First-principles data

According to PET-MAD-S 1.6 (machine-learned potential), BaSrGa₆AlIn (space group Imm2) has a volume of 22.9 Å³ per atom.
At the DD-r²SCANH level, LaGaN₂ (space group P3₁21) shows a calculated band gap of 4.01 eV.
At the DFT-r2SCAN level, Sr₅CaCd₄ (space group P4/mmm) shows a volume of 36.2 Å³ per atom.
According to PET-MAD-S 1.6 (machine-learned potential), BeSe₂ (space group Pnnm) (P = 2 GPa) has a volume of 17.3 Å³ per atom.
According to MACE-MPA-0 (machine-learned potential), Hf₂MnNi₂ (space group Immm) has a bulk modulus of 135 GPa.
According to DFT-r2SCAN, Hf2ZrVN4 (space group Pmmm) (at 9 GPa) has a lattice constant a of 3.161 Å, a lattice constant b of 4.440 Å, a lattice constant c of 6.221 Å, a density of 10.56 g/cm³, a mean distance to the nearest neighbour of 2.194 Å and a shortest distance from V to its first shell of neighbours of 2.180 Å.
At the DFT-r2SCAN level, Nb₂Re₇ (space group P3̄m1) shows a volume of 15.4 Å³ per atom.
According to DFT-PBEsol, Y₅CoLi₄ (space group P4/mmm) has a formation energy of 0.10 eV per atom.
At the DFT-HSE06 level, CdNi₂Br₆ (space group P3̄1m) (remark: doubtful: it includes the strain energy of another functional's geometry) shows a formation energy of -1.02 eV per atom.
At the DFT-HSE06 level, MgLi₂SiS₄ (space group I4̄2m) shows a formation energy of -1.26 eV per atom.
At the BEEF-vdW level, WNbPt2 (space group Cmmm) shows a formation energy of -0.37 eV per atom.
According to N12, CdHgZn2S4 (space group Fmm2) has a volume of 22.0 Å³ per atom.